hydroxylated bixbyite In$_{2}$O$_{3}$(111) (3.4 bridging OH nm⁻²) after exchange of 2.3 OH nm⁻² for Br, cell area 1.78 nm²
functional: r2SCAN+rVV10
remark: from a provisional projection
Br-In ICOHP (avg.), added Br attached to 2 In: -2.71 eV
ICOBI bond index of the Br–In bonds, averaged over added Br with In coordination number 2: 0.41